Task: estimate the HSE06@PBE result for ferroelectric LiTaO3 in #161.
Answer: theoretical bandgap 5.59 eV
Experimentally, LiTaO3 (R3c) has a band gap of 4.8 eV.

Q: What does r2SCAN+rVV10 give for tetragonal HfNbC2 in #123?
A: The D(E) averaged from about 0.2 eV below to about 0.2 eV above EF is 0.280 states/eV per atom and the average Fermi velocity is 7.589 10⁵ m/s.

Q: What does MACE-MPA-0 (machine-learned potential) give for monoclinic HfTaO4 in #14?
A: The bulk modulus K is 216 GPa.

Q: What does DFT (PBE) give for Mg4STe3 in P-4m2 (+0.75% biaxial strain in the (001) plane)?
A: The perpendicular strain ε⊥ along the (001) normal is -1.128 %.

Q: What does PET-MAD-S 1.6 (machine-learned potential) give for monoclinic NbTi2Si2Ge in #10 (+4.5% biaxial strain in the (001) plane, other dimensions held)?
A: The strain energy per atom is 58.19 meV/atom and the ⟨σ∥⟩ (tension positive) is 12.32 GPa.

Task: estimate the BLYP result for monoclinic TiMo2SnS8 in #12 (+1.6% biaxial strain in the (001) plane).
Answer: D(E) averaged from about 0.4 eV below to about 0.4 eV above EF 0.529 states/eV per atom

Task: estimate the DFT (PBE) result for HfTiSe4 in I-4m2.
Answer: volume 25.2 Å³ per atom

Task: estimate the DFT (PBEsol) result for an isolated sheet of Bi2Se3 (+0.8% biaxial strain in its plane).
Answer: ionization potential (IP) 5.66 eV

Task: estimate the PET-OMat-S (machine-learned potential) result for rhombohedral V3MoO6 in #146 (+2.4% uniaxial strain along [0001]) (remark: doubtful: it relaxed to a cell whose proportions differ from the given one's by over 8%).
Answer: strain energy per atom 3.261 meV/atom and uniaxial stress (tension positive) 4.012 GPa

Task: estimate the DFT (PBE) result for tetragonal ordered ZnSe0.4Te0.6 in #119 (+3% uniaxial strain along [001]).
Answer: volume 27.3 Å³ per atom

Q: What does MACE-MPA-0 (machine-learned potential) give for monoclinic PbGeO2 in #8 (remark: doubtful: it includes the strain energy of another functional's geometry)?
A: The E_form is -1.15 eV atom⁻¹.

Task: estimate the hybrid DFT (HSE06) result for a sheet of MnBi2Te4 (+0.8% biaxial strain in its plane) (remark: doubtful: the step to a band edge, which was taken from another method's bands, may not hold here).
Answer: ionization potential (IP) 5.31 eV

Q: What does DFT (PBEsol) give for cubic ordered Si0.5Sn0.5 in #225?
A: The E_form is 0.27 eV atom⁻¹.

Q: What does PBE+D3(BJ) give for 1T-SnS2 (+1% uniaxial strain along [1-100])?
A: The ⟨ε⊥⟩ is -0.284 %.

Task: estimate the DFT (PBEsol) result for tetragonal MnFeNi6 in #123.
Answer: cell parameter a 3.499 Å, c 7.003 Å, ρ 8.966 g/cm3, mean nearest-neighbour (NN) spacing 2.461 Å, minimum first-shell coordination distance d_min of Fe 2.456 Å and longest Fe bond length in the first coordination shell 2.474 Å

Q: What does DFT (PBE) give for orthorhombic LaNbO4 in #65?
A: The CBM effective mass is 0.73 m_e.